With r2SCAN on HSE06 geometries, we obtain for Ga on Zr's site next to a vacancy of O in monoclinic ZrO2 (space group P21/c) (charge 0, spin 1/2, on the O site with 3 Zr at a mean 2.09 Å, about C1 symmetry, nucleus: Zr with 6 O at 2.04 to 2.28 Å, 3.48 Å from the atom with the most spin) (remark: not checked against measurements; this charge is never the stable one) a quadrupole coupling eQVzz/h of ⁹¹Zr of -52.9 MHz.